formula	space group	system	method	remark	result
bare GaAs(110) surface	-	reaction Mg(C5H5)2(g) → MgC5H5* + C5H5* (dissociative adsorption; MgC5H5 goes to the Ga atom and C5H5 to the As atom) at two top atoms that face each other across a trough (bare Ga and bare As), slab model with a 1.35 nm² lateral cell	HSE06-D3(BJ)//r2SCAN+rVV10	not checked against measurements	E_ads before reaction (negative = bound) -1.20 eV; reaction energy with the separated reactants as the zero of energy, to the product 0.53 eV
interstitial hydrogen in amorphous indium aluminum zinc oxide (In:Al:Zn = 3:1:2)	-	simulation cell of 154 atoms, sample ID 5	HSE06	a learned potential made the glass; not checked against measurements; the RPA puts such levels lower in energy	level depth EC − ε(+1/-1) with each charge at its own most stable site (charge -1 limited to the hydride form) -0.94 eV; (+1/-1) charge transition level below the conduction band minimum, between the most stable site of each charge state -0.62 eV
aqueous-phase H3O⁺-promoted hydrolysis of the Si–O linkage in a Si(NHSiH3)2(OH)-OSiH3 cluster representing silicon oxynitride	-	3 additional explicit water molecules, 1 M etchant, associative pathway, not the lowest path found	ωB97M-V/SMD//B3LYP-D4	this method missed its lab check; rough, as a constrained structure stands in for a saddle	activation free energy at 25 °C (largest rise from the reactants or any earlier minimum) 65.8 kJ/mol
Cl diffusion along the Σ3(112)[1-10] symmetric tilt GB in fcc Rh	-	-	PBEsol	the same calculation in r2SCAN missed its lab check	migration energy of the Cl–vacancy pair on Rh sites along [1-10] 1.56 eV; migration energy of the Cl–vacancy pair on Rh sites along [11-1] 1.57 eV; Em^[1-10] (Cl interstitial/interstitialcy) 0.37 eV
Si(100)-p(2×2) buckled-dimer surface, adsorbate-free	-	reaction H2O → OH* + H* (dissociative adsorption), simulation box cross-sectional area: 1.18 nm2	rev-vdW-DF2//r2SCAN+rVV10	r2SCAN+rVV10 missed its lab check on barriers; the path was followed in a higher electronic state	Ea (from the adsorbed state) 0.26 eV; energy of the activated complex with the isolated reactants taken as zero -0.55 eV; reverse barrier height 1.59 eV
amorphous In-Ga-Zn oxide (In:Ga:Zn = 1:3:2)	-	O atom (bonded to 2 Ga and 1 Zn; 2.37 Å from the defect) at interstitial H (charge -1; as H on metal; nearest metals Ga at 1.6 Å, Zn at 1.8 Å, Ga at 3.1 Å, In at 3.2 Å and Ga at 3.3 Å)	r²SCAN	such values missed their lab check; a learned potential made the glass; usually not the lowest form at this charge	¹⁷O QCC (C_Q) 5.41 MHz; quadrupolar asymmetry 0.17
ruthenium (Ru)	P63/mmc	cobalt atoms randomly occupying ruthenium lattice sites, c = 12.0/100 per lattice site, FM starting guess, static ions, averaged over current directions, 1/ρ = 1/ρ_↑ + 1/ρ_↓	r2SCAN + Kubo-Greenwood on PBEsol geometries	spin mixing could raise it; functionals differ widely on it; this functional tends to overestimate metals' moments	ρ_res 4.2 μΩ·cm; residual resistivity per unit defect concentration 0.35 μΩ cm per % of sites
gas-phase dissociative ionization e⁻ + Se(NHMe)(NEtMe) → Se(NHMe) + NEtMe⁺ (rearranged) + 2 e⁻	-	-	CCSD(T)//ωB97X-D3(BJ)	not checked against measurements	thermochemical threshold Eth(0 K) 7.17 eV
single Kr atom on free-standing graphene, V6 pore, 6 rim C–H terminations (one H per rim atom)	-	permeation TS	r2SCAN+rVV10	-	pore dilation (average lateral displacement of the closest sheet atoms away from the guest species) 0.16 Å
the gas-phase ligand exchange MoH2(EtCp)2 + AlH3 → MoH3(EtCp) + AlH2(EtCp)	-	-	r2SCAN-D4//ωB97X-D3(BJ)	not checked against measurements	ΔHTS (298 K, singlet, step 2 of 2, vs. separated reactants) 0.8 kJ/mol
V at the coincidence interface of Cu(111) with Si-terminated 3C-SiC(111)	-	most stable site, one solute atom per 0.72 nm², matched at 13:9 surface cells, rotated by 13.9°, SiC strained by -1.4% and -1.4%	r²SCAN	an idealized interface, with no sites tried inside the SiC	r_min(V–C) measured from the solute 2.41 Å; r_min(V–Cu) measured from the solute 2.53 Å; r_min(V–Si) measured from the solute 2.56 Å; Bader charge of the V solute 1.04 e; Hirshfeld-partitioned magnetic moment of solute V 1.81 Bohr magnetons; Voronoi polyhedral volume of the V solute atom 12.6 Å^3
monoclinic hafnium oxide	P21/c	defect pair of Sr on the Hf site and an O-site vacancy, charge 0, on the O site with 3 Hf at 2.04 to 2.14 Å, atom: Sr with 7 O at 2.27 to 3.09 Å, part of the defect	r2SCAN ΔSCF	such values missed their lab check, which had only other elements	ΔEB(Sr 3d) relative to Sr_Hf (q = -2) 1.51 eV; Sr 3d BE shift due to initial-state effects, relative to the Sr-on-Hf defect at q = -2 1.48 eV; final-state contribution to the Sr 3d core-level shift relative to Sr on the Hf site in charge state -2 0.03 eV
cubic indium phosphide	F-43m	In-on-P antisite defect, charge +1, spin 3/2, about Td symmetry, nucleus: In with 4 In at 2.84 to 2.85 Å, part of the defect and with the most spin	DD-PBE0 on HSE06 geometries	the isotropic part lacks core polarization	indium-115 isotropic HFC constant -193 MHz; b(¹¹⁵In) (A∥ = a + 2b) 0.00 MHz
the aqueous cleavage of the Si-F bond of Si(OH)3-F by water	-	6 further explicit waters, in pure water, associative path	ωB97M-V/SMD//B3LYP-D4	this method missed its lab check	Gibbs free energy of the reactant complex relative to the separated reactants at 25 °C 4.5 kJ/mol; Gibbs free energy change at 25 °C from the separated reactants to transition state 1 (Si-O bond-forming step) 34.3 kJ/mol; G(first intermediate, adduct) − G(separated reactants) at 25 °C 30.4 kJ/mol; G(INT2, adduct) − G(separated reactants) at 25 °C 47.3 kJ/mol; Gibbs free energy of TS3 (Si-F bond cleavage) relative to the separated reactants at 25 °C 67.9 kJ/mol; relative Gibbs energy of the post-reaction complex (25 °C, separated reactants as zero) 27.0 kJ/mol
reaction Hf(NH)I4* + H* → Hf(NH)I3* + HI* on the Hf/N-terminated HfN(100) surface	-	-	optB88-vdW//rev-vdW-DF2	the same calculation in rev-vdW-DF2 missed its lab check; a much lower path may exist; the path's real top is probably higher; only an estimate, as no saddle converged; a reactant or product has no intact minimum	E_act vs. separately adsorbed reactants 2.25 eV
pentatitanium trisilicide (Ti5Si3)	P63/mcm	In on the Ti site, lowest-energy inequivalent site, rich limits bounded by the elemental phases or spontaneous vacancy formation, competing compounds not considered	RPBE on r2SCAN geometries	not checked against measurements	solution energy of In under Ti-rich conditions, relative to bulk In 1.93 eV; solution energy of In under Si-rich conditions, relative to bulk In 0.73 eV
(001)-oriented SnF4 surface	-	ligand transfer F* + Hacac → acac* + HF, which hands acac to a top Sn atom (originally bonded to 6 F), periodic surface cell, 1.65 nm² in area	r2SCAN+rVV10	-	zero-point correction to the adsorption energy before reaction 0.04 eV; ZPVE correction to ΔE_rxn (separated products relative to separated reactants) -0.09 eV
amorphous Ga2O3	-	Ga atom (neighbours O at 1.82, 1.84, 1.85 and 1.91 Å; nearest metal Ga at 2.89 Å; 3.97 Å from the defect) at an O vacancy holding one H (charge 0; as H on metal; the missing O was bonded to 3 Ga; nearest metals Ga at 1.8 Å, Ga at 2.3 Å, Ga at 2.8 Å, Ga at 3.1 Å and Ga at 3.6 Å)	HSE06 on r2SCAN geometries	a learned potential made the glass; this form is never the stable one in HSE06	Ns↑ − Ns↓ in the atom's PAW sphere 0.012 electrons; on-site p spin magnetisation within the PAW radius 0.012 electrons; local d spin magnetization in the PAW sphere 0.001 electrons
vitreous TiSi2O6	-	reaction Si-O + NH3 → Si-NH2 + H-O of one molecule with one Si-O bond, one low-TS site: 1.66 Å Si–O bond, target Si with 4 O nearest neighbours, departing O with 1 Si and 1 Ti nearest neighbours at an angle of 142° to the bond, at the saddle point	r2SCAN+rVV10	a learned potential made the glass; other bonds change too; the highest of 2 saddles	Bader effective charge of the Si being attacked 3.22 e; partial charge (Bader) on the leaving O -1.15 e; net atomic charge of the molecule's N from Bader analysis -1.50 e; q_Bader(transferred H) 0.54 e
amorphous indium zinc oxide with an atomic In:Zn ratio of 5:1	-	O atom (neighbours In at 2.03 Å (which has 5 O), In at 2.06 Å (5 O), In at 2.12 Å (5 O)), quenched structure 5, no defects	r2SCAN ΔSCF	not checked against measurements; a learned potential made the glass	O 1s core-level binding energy shift relative to the O average in the defect-free film -0.04 eV
reaction Ti(CH3)2Cp2* → Ti(CH3)Cp2* + CH3* on Si/Ti-terminated C54-TiSi2(131) (axes a < b < c)	-	-	optB88-vdW//rev-vdW-DF2	this method puts whole depositions too far uphill; an adsorbate's ring lies on the surface, and has nearly left its metal	ΔE_rxn (species adsorbed separately) -1.11 eV
cubic strontium titanate	Pm-3m	Ir on the Sr site	DD-RSH-CAM	spin-orbit coupling matters here, and is left out; less sure for a partly filled d or f shell	trap level Et − Ev (1+/2+) 1.90 eV; trap depth Ec − Et (1+/2+) 2.37 eV
wurtzite GaN	P63mc	Mn on Ga's site next to O on N's site, charge 0, spin 5/2, about Cs symmetry, nucleus: Ga with 4 N at 1.90 to 1.96 Å, 3.19 Å from the atom with the most spin, mean of 2 alike	r2SCAN on HSE06 geometries	-	⁶⁹Ga quadrupole coupling constant -10.8 MHz; spin-up minus spin-down electron count in the atom's Voronoi cell 0.012 electrons
silicon carbodiimide nitride (Si2CN4)	Aea2	Cu on the Si site	r2SCAN with HSE06 band edges	less sure for a partly filled d or f shell; the host's gap may be too narrow; this method missed its lab check	trap level Et − Ev (2-/1-) 2.65 eV; trap depth Ec − Et (2-/1-) 3.13 eV